Within PBEsol on HSE06 geometries, Ti on Zr's site next to a vacancy of O in monoclinic ZrO2 (P21/c) (charge +1, spin 1/2, on the O site with 3 Zr at a mean 2.09 Å, about C1 symmetry, nucleus: Zr with 7 O at 2.07 to 2.31 Å, 3.34 Å from the atom with the most spin) (remark: hardly checked against measurements for such a metal; the isotropic part lacks core polarization) is found to have an axial ⁹¹Zr hyperfine coupling b (A∥ = a + 2b) of -0.48 MHz.